Computed values

Crystal	Space group	Functional	Result	expt.
elpasolite Cs2KBiF6	-	PBE	magnetic moment 0.0 μB/atom	-
RbEr(SO4)2	R32, No. 155	r2SCAN	V/N 15 Å³ per atom	-
Pd2As	Fm-3m, No. 225	r2SCAN	density ρ 9.43 g/cc; energy relative to competing phases 50 meV/atom; cohesion energy 4.01 eV/atom; DOS at the Fermi level 0.63 per eV per atom	Pd2As (palladoarsenide, P2/m): density 10.54 g/cm³ (X-ray density)
RbMgCoF6	Imma	r2SCAN	density ρ 3.77 g/cc; energy relative to competing phases 19 meV/atom; cohesion energy 4.34 eV/atom	-
La5ScSb3	I4/mmm	r2SCAN	site magnetic moment (max.) 0.64 μ_B; volume magnetization μ0M 0.09 T; abs(P(EF)) 1 %; energy advantage of parallel spin alignment over the best alternative arrangement 1 meV per magnetic atom	-
RbTlMnF5	Pmmm, No. 47	r2SCAN+U	V/N 19 Å³ per atom	-
SrAs	P-62m	PBE	magnetic moment 0.0 μB/atom	-
Heusler Pd2TiSn	Fm-3m	PBE	density ρ 9.31 g/cc; energy relative to competing phases 1 meV/atom; cohesion energy 4.56 eV/atom; DOS at the Fermi level 0.63 per eV per atom	-